First-principles data

Mg3V2O8 (1 3 0) (Cmce, No. 64) | r2SCAN+rVV10 | E_surf: 1.1 J/m^2
BaNb4O6 (P4/mmm, No. 123) | r2SCAN meta-GGA | volume per atom: 13 Å³ per atom
CdZn2Te3 (Cc, No. 9) | DD-r2SCANH with spin-orbit coupling | lowest direct band-to-band transition energy minus band gap in DD-r2SCANH: 0.00 eV
CaFe2O4-type BaDy2O4 (0 0 1) | r2SCAN meta-GGA | E_surf: 0.9 J/m^2